First-principles data

Calculations on Mg₂RhAg (P4/mmm) with r2SCAN meta-GGA yield a real dielectric function ε1(633 nm) of -6.6 and an imaginary part of the dielectric function at 633 nm of 13.
Calculations on La₇RuPt₄ (Cm) with r2SCAN meta-GGA yield an electric field gradient Vzz at Ru of 3.19 ×10²¹ V/m², an asymmetry parameter of the electric field gradient at Ru of 0.45, a Ru NQCC (absolute value) of 35.5 MHz and a highest ν_NQR(Ru) of 10.3 MHz.
Calculations on Cu2ZnInS4 (I-42m) with r2SCAN meta-GGA yield an interband ε2 at 3 eV of 2.1 and an interband ε2 at 5 eV of 6.3.
With r2SCAN meta-GGA, we obtain for Ca₂Ru₂GeSi (P4mm) a density of electronic states at εF of 0.33 per eV per atom.
With r2SCAN meta-GGA, we obtain for TaMoRuPt (Pmmm) a single-crystal elastic constant C44 of 205 GPa, a single-crystal elastic constant C55 of 178 GPa and a single-crystal elastic constant C66 of 157 GPa.
With r2SCAN meta-GGA, we obtain for BaCaMg₂Sn₂ (P3̄m1) an elastic shear modulus of 28.3 GPa, a modulus of elasticity in tension of 67.8 GPa, a Poisson ratio of 0.20, a mass density of 4.24 g/cm3, a bulk modulus (K) of 36.1 GPa and a universal anisotropic index of 0.41.
With r2SCAN meta-GGA, we obtain for Ca₆Rh₂Sn (Immm) a Ca 3d PDOS at EF (states/eV/Ca atom) of 0.25, a Rh 4d PDOS at EF (states/eV/Rh atom) of 0.36, a Sn 5s PDOS at EF (states/eV/Sn atom) of 0.032 and a Sn 5p PDOS at EF (states/eV/Sn atom) of 0.30.
With r2SCAN meta-GGA, we obtain for Ba₂Pd₆AlAs (R3̄m) a real dielectric function ε1(633 nm) of 3.4 and an imaginary part of the dielectric function at 633 nm of 17.
Calculations on CaPdIn (Pnma) with r2SCAN meta-GGA yield a formation energy of -0.8 eV/atom.
With r2SCAN+rVV10, we obtain for Gd₃SiI₃ (I4₁32) (remark: metallic, and in good metals electrons carry most of the heat) a K/μ of 1.49, a longitudinal speed of sound of 3.26 km/s, a shear wave velocity of 1.94 km/s, a mean acoustic wave velocity of 2.15 km/s, a Debye temperature θD of 202 K and a theoretical minimum κL of 0.40 W/(m·K).
Calculations on Mg4Pd2Sn3 (C2/m) with r2SCAN meta-GGA yield a formation energy of -0.4 eV/atom.
Calculations on Rb2NpO2F4 (C2/m) with r2SCAN+U yield an electric field gradient Vzz at Rb of -2.28 ×10²¹ V/m², an asymmetry parameter of the electric field gradient at Rb of 0.53, a Rb NQCC (absolute value) of 7.36 MHz, a highest ν_NQR(Rb) of 3.85 MHz, an electric field gradient Vzz at O of 3.10 ×10²¹ V/m² and an asymmetry parameter of the electric field gradient at O of 0.04.
With r2SCAN+U, we obtain for K₂VF₆ (C2/m) a mean atoms-in-molecules (AIM) charge on K of 0.91 e, a mean atoms-in-molecules (AIM) charge on V of 2.43 e and a mean atoms-in-molecules (AIM) charge on F of -0.71 e.
With r2SCAN meta-GGA, we obtain for La₂Ir₅P₃ (Ibam) a reflection dip wavelength λ_dip of 440 nm and a minimum reflectance of the dip of 39 %.
With r2SCAN meta-GGA, we obtain for TiTa5Sn2 (P-4m2) a ⟨V_Bader⟩(Ti) of 11.4 Å³, a ⟨V_Bader⟩(Ta) of 18.4 Å³ and a ⟨V_Bader⟩(Sn) of 22.2 Å³.
Calculations on Ba₄SrIn₂ (R3̄m) with r2SCAN meta-GGA yield a magnetic moment per atom of 0.1 μ_B/atom.